Computed values

Calculations on SrPtGe<sub>3</sub> (strontium platinum germanide) (space group I4mm, no. 107) (under 5 GPa pressure) with PBEsol yield a volume of 19.3 Å^3/atom.